r2SCAN+rVV10//rev-vdW-DF2 gives CCHCHCHC adsorbed on Al/Sc-terminated Al3Sc(111) (remark: the same calculation in rev-vdW-DF2 missed its lab check) an energy of formation from CH4(g) and H2(g) of 6.81 eV.
RPBE//rev-vdW-DF2 gives SiF2N(CH3)2* on Ni/Si-terminated NiSi(111) (remark: the same calculation in rev-vdW-DF2 missed its lab check) a ΔE_f (references: CH4(g), NH3(g), SiH4(g), HF(g), H2(g)) of -0.94 eV.
DFT (r2SCAN) predicts that an interstitial water molecule (undissociated or as an OH pair) in a-Ga2O3 (at a site beside a void where it rests at charge 0 as two hydroxyls, with O bonded to Ga at 1.88 Å, Ga at 1.95 Å, and O bonded to Ga at 1.99 Å, Ga at 2.03 Å, Fermi level at the conduction band minimum, against water vapour) (remark: a learned potential made the glass; not checked against measurements, and a related check on crystals missed; without dispersion; one site in one model; includes a lasting rearrangement of the glass) has a defect formation energy E^f[X^q] for q = 0 of -0.97 eV.
optB88-vdW//rev-vdW-DF2 predicts that SiCl adsorbed on the silicon-terminated (112) face of tetragonal MoSi2 already carrying 4.8 silicon adatoms per square nanometer (cell cross-section 1.24 nm^2) (remark: the same calculation in rev-vdW-DF2 missed its lab check on clean surfaces) has a reaction energy to form it from the gases SiH4, HCl and H2 of -1.47 eV.
DD-PBE0 gives one added water molecule (whole or as two hydroxyls) in amorphous Ga-Zn oxide (Ga:Zn = 1:5) (at a site beside a void where it rests at charge 0 as two hydroxyls, with O bonded to Ga at 1.89 Å, Zn at 1.98 Å, and O bonded to Zn at 1.95 Å, Zn at 2.02 Å, Zn at 2.11 Å, Fermi level at the conduction band minimum, against water vapour) (remark: a learned potential made the glass; not checked against measurements, and a related check on crystals missed; without dispersion; one site in one model) a defect formation energy E^f[X^q] for q = 0 of -1.80 eV.
HISS gives N on O's site in amorphous In-Ga-Zn oxide (In:Ga:Zn = 1:2:1) (at an O site originally bonded to Zn at 1.87 Å, Zn at 1.91 Å, In at 1.99 Å, Fermi level at the conduction band minimum, against ½N2 and ½O2) (remark: a learned potential made the glass; not checked against measurements, and a related check on crystals missed; one site in one model; includes a lasting rearrangement of the glass) a defect formation energy E^f[X^q] for q = +1 of 5.88 eV.
hybrid DFT (HSE06) predicts that one added water molecule (whole or as two hydroxyls) in amorphous InGaZnO4 of low density (4.75 g/cm³) (mean over sites beside voids, Fermi level at the conduction band minimum, against water vapour) (remark: a learned potential made the glass; not checked against measurements, and a related check on crystals missed; without dispersion) has a formation energy (charge 0, as two hydroxyls) of -1.46 eV and a formation energy (charge 0, as a whole molecule) of -1.00 eV.
HSE06 (relaxed in HSE06) predicts that one added water molecule (whole or as two hydroxyls) in amorphous In-Zn oxide (In:Zn = 1:2) (at a site beside a void where it rests at charge 0 as two hydroxyls, with O bonded to In at 2.12 Å, In at 2.20 Å, and O bonded to Zn at 1.99 Å, In at 2.25 Å, In at 2.33 Å, Fermi level at the conduction band minimum, against water vapour) (remark: a learned potential made the glass; not checked against measurements, and a related check on crystals missed; without dispersion; one site in one model) has a defect formation energy E^f[X^q] for q = 0 of -0.30 eV.
HISS gives near-interfacial oxygen vacancy in the Al2O3/Al0.25Ga0.75N(0001) system (3.0 Å from the Ga-face Al0.25Ga0.75N (0001) interface (interface 1) into the amorphous Al2O3, bonded to 4 Al, E_F at the Al0.25Ga0.75N VBM, O2-molecule reservoir) (remark: one site in one model; a lower structure may be missing; not checked against measurements) an E^f (q = +2) of -0.64 eV.
DD-PBE0 gives F_O in amorphous In-Ga-Zn-O (In:Ga:Zn = 2:1:1) (O site with bonds to Ga (1.83, 1.88 Å) and In (2.12 Å) before defect formation, ε_F at the CBM, μ = ½E(F2) and ½E(O2)) (remark: a learned potential made the glass; not checked against measurements; one site in one model) a defect formation energy E^f[X^q] for q = +1 of -0.04 eV and a defect formation energy E^f[X^q] for q = -1 of 0.99 eV.
rev-vdW-DF2 gives Al(CH3CH(CH3)O)I adsorbed on Al-terminated γ-TiAl(110) (remark: this method missed its lab check) an energy of formation from Al(s), CH4(g), H2O(g), HI(g) and H2(g) of -1.71 eV.
optB88-vdW//rev-vdW-DF2 predicts that CH3CO adsorbed on Ru/Si-terminated CsCl-type RuSi(110) (remark: the same calculation in rev-vdW-DF2 missed its lab check) has a reaction energy to form it from the gases CH4, H2O and H2 of 1.82 eV.
rev-vdW-DF2 predicts that Ir(C2H4)Cp adsorbed on Ir(211) (remark: this method missed its lab check) has a formation energy relative to Ir(s), CH4(g) and H2(g) of 4.96 eV.
RPBE//rev-vdW-DF2 predicts that CH3O adsorbed on Si-terminated NiSi2(111) (remark: the same calculation in rev-vdW-DF2 missed its lab check) has a reaction energy to form it from the gases CH4, H2O and H2 of 0.43 eV.
optB88-vdW//rev-vdW-DF2 predicts that CH3C adsorbed on Al/Ni-terminated NiAl(110) (remark: the same calculation in rev-vdW-DF2 missed its lab check) has an energy of formation from CH4(g) and H2(g) of 2.09 eV.
HSE06 (relaxed in HSE06) gives fluorine substituting for oxygen in amorphous indium gallium oxide with In:Ga = 1:1 (on O site, pre-defect bond distances to Ga/In/In = 1.83/2.09/2.10 Å, E_C − E_F = 0, w.r.t. ½F2 and ½O2) (remark: a learned potential made the glass; not checked against measurements; one site in one model; the ion has left its site, so it's more like an interstitial near a neutral vacancy) a defect formation energy E^f[X^q] for q = -1 of 0.70 eV.
DFT (r2SCAN) gives oxygen vacancy near the a-HfO2/a-InGaZnO4 interface (at a depth of 1.8 Å in amorphous HfO2 from interface 1, 3-fold coordinated by Hf, E_F = E_VBM of a-InGaZnO4, relative to molecular O2) (remark: one site in one model; a lower structure may be missing; not checked against measurements) an E^f (q = +2) of -0.01 eV.
r2SCAN+rVV10//rev-vdW-DF2 gives CH3C(C)CH2 adsorbed on the Si-terminated Mo5Si3(110) surface (remark: the same calculation in rev-vdW-DF2 missed its lab check) an energy of formation from CH4(g) and H2(g) of 3.82 eV.
rev-vdW-DF2 gives Mo(NH3)Cl5 adsorbed on Mo/N-terminated β-Mo2N(001) (remark: this method missed its lab check; some starts fell apart, so it may be short-lived) a ΔE_f [Mo(s), HCl(g), NH3(g), H2(g) reference] of -6.69 eV.
DD-PBE0 predicts that an interstitial N2 molecule in amorphous In-Ga-Zn oxide (In:Ga:Zn = 3:1:1) (at a site beside a void where it rests at charge 0 as an N2 molecule, with N bonded to no metal, and N bonded to In at 2.59 Å, Fermi level at the conduction band minimum, against N2 gas) (remark: a learned potential made the glass; not checked against measurements; without dispersion; one site in one model) has a defect formation energy E^f[X^q] for q = 0 of 1.68 eV.
DFT (r2SCAN) predicts that F_O in amorphous In-Ga-Zn-O (In:Ga:Zn = 1:1:4) (E_F at the CB minimum, chemical potentials set to half the F2 and O2 energies, oxygen site previously 1.84 Å from Ga, 1.92 Å from Zn and 2.17 Å from In) (remark: a learned potential made the glass; not checked against measurements; one site in one model) has a defect formation energy E^f[X^q] for q = +1 of -1.37 eV and a defect formation energy E^f[X^q] for q = -1 of 0.19 eV.
optB88-vdW//rev-vdW-DF2 predicts that SiHCl2* on Si-terminated C54-TiSi2(111) precovered by Cl* at 10.3 nm⁻² (cell cross-section 1.36 nm^2) (remark: the same calculation in rev-vdW-DF2 missed its lab check on clean surfaces; the surface itself rearranges; the layer rearranges into a higher form than its reference, and a lower one may exist; an adsorbed state may be short-lived; the layer has a lower arrangement that the search missed; may include a further rebuilding of the surface) has a reaction energy to form it from the gases HCl, SiH4 and H2 of -1.91 eV and an adsorption energy difference from the bare surface (positive if weaker) of 0.43 eV.
optB88-vdW//rev-vdW-DF2 gives cyclo-[C(C(C)(CH))CHCHC(CH2)CHCH] on Ru(0001) (remark: the same calculation in rev-vdW-DF2 missed its lab check) an energy of formation from CH4(g) and H2(g) of 8.83 eV.
RPBE//rev-vdW-DF2 gives SiI2N(C(CH3)(NCH(CH3)2))(CH(CH3)2) on Si-terminated CoSi2(111) (remark: the same calculation in rev-vdW-DF2 missed its lab check) a ΔE_f (references: CH4(g), NH3(g), SiH4(g), HI(g), H2(g)) of 7.33 eV.